V5Mo4Fe in P4/mmm
functional: r²SCAN with spin–orbit coupling
orbital magnetic moment of iron with spins along c: 0.047 Bohr magnetons
iron orbital moment m_orb for S ∥ a: 0.049 Bohr magnetons

monoclinic BaPdF₅ in C2/c, no. 15
functional: r²SCAN shifted to the HSE06 gap
Abbe number Vd: 4.0

CdZn2Te3 in Cc
functional: r²SCAN+rVV10 and r²SCAN
polaron effective mass mp* (holes): 0.57 m_0

orthorhombic Pb₅Zr₂Ti₃O₁₅ in Pmm2, no. 25, hole carriers
functional: r²SCAN with spin–orbit coupling
maximum S²σ/τ at 600 K for abs(S) ≥ 100 μV/K: 14 ×10¹⁰ W/(m K² s)

Na in Im-3m
functional: MS2
elastic constant C33: 8.9 GPa

hexagonal Sc₂Mn₃Ni in P6₃/mmc, no. 194
functional: r²SCAN with spin–orbit coupling
orbital magnetic moment of scandium with spins along the b axis: -0.002 Bohr magnetons
orbital magnetic moment of manganese with spins along the b axis: 0.012 Bohr magnetons
orbital moment μL of Sc with magnetisation parallel to [210]: -0.002 Bohr magnetons
orbital moment μL of Mn with magnetisation parallel to [210]: 0.013 Bohr magnetons
orbital moment μL of Ni with magnetisation parallel to [210]: 0.020 Bohr magnetons

Bi6SeO12 in R-3, Sn on Bi's site
functional: r²SCAN with HSE06 band edges
spectral width of the emission at T = 300 K (h⁺ capture, initial q = -1): 0.79 eV

tetragonal Ti₂Ta₂Co in I4/mmm, no. 139
functional: r²SCAN with spin–orbit coupling
orbital magnetic moment of titanium with spins along c: -0.026 Bohr magnetons
orbital magnetic moment of tantalum with spins along c: 0.001 Bohr magnetons
orbital moment μL of Ti with magnetisation parallel to [110]: -0.030 Bohr magnetons
orbital moment μL of Ta with magnetisation parallel to [110]: 0.003 Bohr magnetons
orbital moment μL of Co with magnetisation parallel to [110]: 0.058 Bohr magnetons

tetragonal Ti₅CrMn₄ in P4/mmm, no. 123
functional: r²SCAN
magnetization M: 0.24 μ_B/atom

PdGeSe in Pca21
functional: r²SCAN
η of the EFG at Se: 0.15

Zr6FeZn in I4/mmm
functional: r²SCAN with spin–orbit coupling
orbital magnetic moment of iron with spins along c: 0.036 Bohr magnetons
iron orbital moment m_orb for S ∥ a: 0.039 Bohr magnetons

triclinic La₂SiO₄(CO₃) in P1̄, no. 2, electrons as charge carriers
functional: HSE06 with spin–orbit coupling
absolute Seebeck coefficient S(T = 300 K) at doping level N = 1e+18 cm⁻³: -663 uV/K
absolute Seebeck coefficient S(T = 300 K) at doping level N = 1e+19 cm⁻³: -465 uV/K
absolute Seebeck coefficient S(T = 300 K) at doping level N = 1e+20 cm⁻³: -269 uV/K
absolute Seebeck coefficient S(T = 300 K) at doping level N = 1e+21 cm⁻³: -88 uV/K